Computed values

[LAK on r²SCAN geometries] amorphous InGaZnO4 (a-InGaZnO4), Zn atom (bonded to 4 O; 3.80 Å from the defect) at an O vacancy holding one H (charge -1; as H on metal; the missing O was bonded to 1 Ga and 2 Zn; nearest metals Ga at 1.7 Å, Zn at 1.9 Å, Zn at 2.1 Å, Ga at 3.2 Å and Ga at 3.6 Å) (remark: such values missed their lab check; a learned potential made the glass; it may ionize in a larger cell; metals trap two of the electrons, and in HSE06 such forms are almost never as stable as charge +1): ⁶⁷Zn C_Q = -16.2 MHz
[r2SCAN] amorphous GaZnO_x (Ga/Zn = 1/5), Zn atom (neighbours O at 1.91, 1.97, 2.00 and 2.13 Å; nearest metal Ga at 2.74 Å; 2.55 Å from the defect) at interstitial H (charge +1; as a hydroxyl; nearest metals Zn at 2.4 Å, Zn at 2.5 Å, Zn at 2.5 Å, Zn at 2.6 Å and Zn at 2.6 Å) (remark: such values missed their lab check; a learned potential made the glass; the sign means little, as η is near 1): ⁶⁷Zn C_Q = -22.3 MHz, asymmetry η_Q of the quadrupole coupling tensor = 0.91